Computed values

monoclinic ordered Mo<sub>0.75</sub>W<sub>0.25</sub>Pt<sub>2</sub> (space group C2/m) by r²SCAN → D<sub>calc</sub> 18.54 g/cm3, mean nearest-neighbor separation 2.729 Å, cell parameter a 9.191 Å, b-axis lattice constant 8.314 Å, cell parameter along the c axis 4.830 Å, interaxial angle β in the conventional cell 99.42 deg
monoclinic nickel palladium carbide Ni<sub>5</sub>PdC<sub>2</sub> (space group C2) by r²SCAN → D<sub>calc</sub> 8.605 g/cm3, mean nearest-neighbor separation 1.888 Å, cell parameter a 8.219 Å, b-axis lattice constant 4.563 Å, cell parameter along the c axis 5.055 Å, interaxial angle β in the conventional cell 120.3 deg
orthorhombic Hf-Ti-Cu-Ga compound Hf<sub>2</sub>TiCu<sub>3</sub>Ga<sub>3</sub> (space group Amm2) by r²SCAN → D<sub>calc</sub> 9.682 g/cm3, mean nearest-neighbor separation 2.527 Å, cell parameter a 3.879 Å, b-axis lattice constant 11.05 Å, cell parameter along the c axis 6.438 Å, mean interatomic distance between hafnium and its 15 nearest neighbouring atoms 2.995 Å
tetragonal MgZnCdHgTe<sub>4</sub> (space group I-4) by GGA-PBEsol → D<sub>calc</sub> 5.849 g/cm3, mean nearest-neighbor separation 2.700 Å, cell parameter a 6.371 Å, cell parameter along the c axis 12.77 Å, mean interatomic distance between cadmium and its 4 nearest neighbouring atoms 2.806 Å, mean interatomic distance between zinc and its 4 nearest neighbouring atoms 2.637 Å
cubic chromium aluminum gallium germanide Cr<sub>12</sub>AlGaGe<sub>2</sub> (space group Fm-3) by r²SCAN → D<sub>calc</sub> 7.671 g/cm3, mean nearest-neighbor separation 2.333 Å, cell parameter a 9.085 Å, mean interatomic distance between gallium and its 12 nearest neighbouring atoms 2.536 Å, mean interatomic distance between aluminum and its 12 nearest neighbouring atoms 2.540 Å
ZnCd4SeS4 (space group P1) by HSE → D<sub>calc</sub> 4.809 g/cm3, mean nearest-neighbor separation 2.464 Å, cell parameter a 5.845 Å, b-axis lattice constant 7.140 Å, cell parameter along the c axis 7.158 Å, mean interatomic distance between selenium and its 4 nearest neighbouring atoms 2.603 Å
tetragonal Y-Ni-Al-Ga compound Y<sub>8</sub>Ni<sub>4</sub>AlGa<sub>3</sub> (space group I4/mmm) by r²SCAN → D<sub>calc</sub> 5.822 g/cm3, mean nearest-neighbor separation 2.942 Å, cell parameter a 6.906 Å, cell parameter along the c axis 14.14 Å, mean interatomic distance between gallium and its 14 nearest neighbouring atoms 3.263 Å, mean interatomic distance between aluminum and its 14 nearest neighbouring atoms 3.248 Å
orthorhombic lanthanum zirconium bismuth antimonide La<sub>2</sub>Zr<sub>2</sub>BiSb (space group Fmm2) by r²SCAN → D<sub>calc</sub> 7.577 g/cm3, mean nearest-neighbor separation 3.151 Å, mean interatomic distance between zirconium and its 12 nearest neighbouring atoms 3.356 Å